amorphous Ga2O3, Ga atom (bonded to 5 O; 3.51 Å from the defect) at interstitial H (charge -1; as H on metal; nearest metals Ga at 1.6 Å, Ga at 2.1 Å, Ga at 2.8 Å, Ga at 2.8 Å and Ga at 3.5 Å) / r2SCAN meta-GGA (remark: such values missed their lab check; a learned potential made the glass; usually not the lowest form at this charge) / nuclear quadrupole coupling constant C_Q of ⁷¹Ga 7.0 MHz / quadrupolar asymmetry parameter η<sub>Q</sub> 0.59
InGaZnO<sub>4</sub> (amorphous, quench rate = 270 K/ps), Ga atom (bonded to 4 O at 1.80 to 1.94 Å), quenched, defect-free, sample ID 3 / HSE06 on r²SCAN geometries (remark: such values missed their lab check; a learned potential made the glass) / nuclear quadrupole coupling constant C_Q of ⁷¹Ga 21.6 MHz
non-crystalline In–Ga–Zn oxide with [In]:[Ga]:[Zn] = 1:3:2, Ga atom (bonded to 4 O; 3.85 Å from the defect) at an O vacancy (charge 0; the missing O was bonded to 1 In and 2 Ga; nearest metals Ga at 1.5 Å, Ga at 1.6 Å, In at 2.7 Å, Zn at 3.3 Å and In at 3.5 Å) / r2SCAN meta-GGA (remark: such values missed their lab check; a learned potential made the glass) / nuclear quadrupole coupling constant C_Q of ⁷¹Ga -16.2 MHz / quadrupolar asymmetry parameter η<sub>Q</sub> 0.56
non-crystalline In–Ga–Zn oxide with [In]:[Ga]:[Zn] = 1:2:1, Ga atom (bonded to 4 O; 2.74 Å from the defect) at an O vacancy (charge +2; the missing O was bonded to 1 In, 1 Ga and 1 Zn; nearest metals Zn at 2.1 Å, Ga at 2.7 Å, In at 2.9 Å, Zn at 3.4 Å and Ga at 3.5 Å) / r2SCAN meta-GGA (remark: such values missed their lab check; a learned potential made the glass; includes a lasting rearrangement of the glass) / nuclear quadrupole coupling constant C_Q of ⁷¹Ga 26.8 MHz / quadrupolar asymmetry parameter η<sub>Q</sub> 0.28
non-crystalline In–Ga–Zn oxide with [In]:[Ga]:[Zn] = 2:1:1, Ga atom (bonded to 5 O at 1.86 to 2.33 Å), quenched, defect-free, sample ID 6 / HSE06 on r²SCAN geometries (remark: such values missed their lab check; a learned potential made the glass) / nuclear quadrupole coupling constant C_Q of ⁷¹Ga 24.5 MHz
amorphous In-Ga oxide (In:Ga = 3:1), Ga atom (bonded to 4 O; 3.84 Å from the defect) at interstitial H (charge -1; as a hydroxyl; nearest metals In at 2.5 Å, In at 2.7 Å, In at 2.7 Å, In at 2.7 Å and In at 2.8 Å) / HSE06 on r²SCAN geometries (remark: such values missed their lab check; a learned potential made the glass; it may ionize in a larger cell; metals trap two of the electrons, and in HSE06 such forms are almost never as stable as charge +1) / nuclear quadrupole coupling constant C_Q of ⁷¹Ga 19.2 MHz
amorphous In-Ga-Zn oxide (In:Ga:Zn = 3:1:2), Ga atom (bonded to 4 O at 1.82 to 1.90 Å), defect-free, quenched sample 2 / HSE06 on r²SCAN geometries (remark: such values missed their lab check; a learned potential made the glass) / nuclear quadrupole coupling constant C_Q of ⁷¹Ga 10.5 MHz
a-InGaO (In:Ga = 1:2), Ga atom (bonded to 4 O; 3.23 Å from the defect) at an O vacancy (charge +2; the missing O was bonded to 4 In; nearest metals In at 2.0 Å, In at 2.2 Å, In at 2.5 Å, Ga at 3.2 Å and In at 3.5 Å) / LAK on r²SCAN geometries (remark: such values missed their lab check; a learned potential made the glass; includes a lasting rearrangement of the glass) / nuclear quadrupole coupling constant C_Q of ⁷¹Ga 3.2 MHz